Computed values

We ran r2SCAN+U on SrNiCmO4 (No. 107) and found that its sizes of spin moments (with spin-orbit coupling, Ni) is 1.19 μB, its sizes of spin moments (with spin-orbit coupling, Cm) is 6.17 μB and its net spin moment (with spin-orbit coupling) is 7.83 μB per formula unit.
We ran r²SCAN on IrFrF6 (No. 12) and found that its sizes of spin moments (with spin-orbit coupling, Ir) is 0.80 μB.
We ran r2SCAN+rVV10 on PuO2(SeO3) (P21/m) and found that its sizes of spin moments (with spin-orbit coupling, Pu) is 1.55 μB and its net spin moment (with spin-orbit coupling) is 1.91 μB per formula unit.
We ran r2SCAN+U on UGaInCl6 (No. 163) and found that its sizes of spin moments (with spin-orbit coupling, U) is 1.78 μB and its net spin moment (with spin-orbit coupling) is 1.90 μB per formula unit.
We ran r2SCAN+U on Re2CrSr4O12 (No. 166) and found that its sizes of spin moments (with spin-orbit coupling, Cr) is 2.28 μB, its sizes of spin moments (with spin-orbit coupling, Re) is 0.18 μB and its net spin moment (with spin-orbit coupling) is 2.06 μB per formula unit.
When VSnRbCl6 (No. 149) is calculated with r2SCAN+U+rVV10, the sizes of spin moments (with spin-orbit coupling, V) is 1.79 μB and the net spin moment (with spin-orbit coupling) is 2.00 μB per formula unit.
When Pu2AcN4 (No. 227) is calculated with r²SCAN, the sizes of spin moments (with spin-orbit coupling, Pu) is 3.25 μB, the sizes of spin moments (with spin-orbit coupling, N) is 0.19 μB and the net spin moment (with spin-orbit coupling) is 6.71 μB per formula unit.
We ran r²SCAN on Co3Pd3Pt2 (Cmmm) and found that its sizes of spin moments (with spin-orbit coupling, Co) is 2.24 μB, its sizes of spin moments (with spin-orbit coupling, Pd) is 0.30 μB, its sizes of spin moments (with spin-orbit coupling, Pt) is 0.42 μB and its net spin moment (with spin-orbit coupling) is 8.07 μB per formula unit.
When PuLiNa2Br6 (No. 146) is calculated with r2SCAN+rVV10, the sizes of spin moments (with spin-orbit coupling, Pu) is 4.63 μB and the net spin moment (with spin-orbit coupling) is 4.86 μB per formula unit.
We ran r2SCAN+rVV10 on NpPb2Li3Se6 (No. 12) and found that its sizes of spin moments (with spin-orbit coupling, Np) is 2.84 μB.
We ran r²SCAN on SnInCu4Mn2 (No. 166) and found that its sizes of spin moments (with spin-orbit coupling, Mn) is 3.95 μB and its net spin moment (with spin-orbit coupling) is 8.02 μB per formula unit.
When Ir3Rh3Fe2 (No. 47) is calculated with r²SCAN, the sizes of spin moments (with spin-orbit coupling, Fe) is 3.27 μB.
We ran r2SCAN+U on Hg3UTe2Br6 (C2/m) and found that its sizes of spin moments (with spin-orbit coupling, U) is 1.81 μB and its net spin moment (with spin-orbit coupling) is 1.89 μB per formula unit.
When IrMgAsO6 (No. 163) is calculated with r²SCAN, the sizes of spin moments (with spin-orbit coupling, Ir) is 0.67 μB.
We ran r²SCAN on NpY2Na3S6 (No. 12) and found that its sizes of spin moments (with spin-orbit coupling, Np) is 3.47 μB.
When Ga2TiHf2 (No. 127) is calculated with r²SCAN, the sizes of spin moments (with spin-orbit coupling, Ti) is 1.22 μB.
We ran r²SCAN on Sn6Mn6Ti (No. 191) and found that its sizes of spin moments (with spin-orbit coupling, Mn) is 3.53 μB.
When NpCdTl2S4 (No. 10) is calculated with r2SCAN+rVV10, the sizes of spin moments (with spin-orbit coupling, Np) is 2.79 μB.
We ran r2SCAN+rVV10 on UY2Na3Te6 (No. 12) and found that its sizes of spin moments (with spin-orbit coupling, U) is 2.64 μB.
We ran r2SCAN+U on UCrKO6 (No. 14) and found that its sizes of spin moments (with spin-orbit coupling, Cr) is 0.80 μB.
When Ga3Ir4Ni (No. 139) is calculated with r²SCAN, the sizes of spin moments (with spin-orbit coupling, Ni) is 1.06 μB, the sizes of spin moments (with spin-orbit coupling, Ir) is 0.17 μB and the net spin moment (with spin-orbit coupling) is 1.70 μB per formula unit.
When PuY3Tl4Se8 (No. 166) is calculated with r2SCAN+rVV10, the sizes of spin moments (with spin-orbit coupling, Pu) is 4.63 μB.
When Bi2FeTiO6 (P21/c) is calculated with r2SCAN+U, the sizes of spin moments (with spin-orbit coupling, Fe) is 3.44 μB.
We ran r2SCAN+U on WCu3O6 (No. 205) and found that its sizes of spin moments (with spin-orbit coupling, Cu) is 0.68 μB.